At the r2SCAN level, BaVO3Cl in Pnma shows an isochoric specific heat at 298 K of 0.437 J/(g K).

According to r2SCAN, ilmenite NaSbO3 in R-3 has an isochoric specific heat at 298 K of 0.489 J/(g K).

At the r2SCAN level, ordered In0.75Ga0.25N in Cm shows an isochoric specific heat at 298 K of 0.324 J/(g K).

According to r2SCAN, K2H7P3O9 in P-1 has an isochoric specific heat at 298 K of 0.850 J/(g K).

According to r2SCAN, BaSr4Au2O8 in I4/mmm has an isochoric specific heat at 298 K of 0.315 J/(g K).

According to r2SCAN, Mg3MoO6 in R3 has an isochoric specific heat at 298 K of 0.692 J/(g K).

According to r2SCAN+U, Ga2VMoO6 in C2/c has an isochoric specific heat at 298 K of 0.484 J/(g K).

At the r2SCAN+rVV10 level, CaYAgSe3 in P21/m shows an isochoric specific heat at 298 K of 0.304 J/(g K).